Simulation summary

Task: estimate the GGA-PBE result for LiZr2Si2 (space group P4/mbm).
Answer: crystal density 4.64 g cm⁻³, E_hull (compound itself excluded from the hull) 93 meV per atom, energy of cohesion 5.29 eV per atom and D(EF) 0.29 per eV per atom

Q: What does r2SCAN+rVV10 give for (H3O)K3(HSO4)4 (space group P1)?
A: The crystal density is 2.38 g cm⁻³ and the energy of cohesion is 4.11 eV per atom.